Computed values

- TaSi₂ (tantalum disilicide) in P6₂22, #180, Oᵢ, at 1 bar O₂, assuming no compound formation: PBEsol on rescaled r2SCAN geometries (remark: not checked against measurements) log₁₀ ceq (dissolved O atoms per host atom, T = 100 °C) -3.8, log₁₀ ceq (dissolved O atoms per host atom, T = 400 °C) -4.2, log₁₀ ceq (dissolved O atoms per host atom, T = 800 °C) -4.2
- Mo₂C (dimolybdenum carbide) in Pbcn, #60, Oᵢ, at 1 bar O₂, assuming no compound formation: r2SCAN+rVV10 on rescaled r2SCAN geometries (remark: not checked against measurements; the lowest interstitial has a host atom off its site, which may take a high barrier to reach; in the undisturbed crystal it would dissolve less, bind to vacancies more strongly and perhaps move faster) log₁₀ ceq (dissolved O atoms per host atom, T = 800 °C) -2.4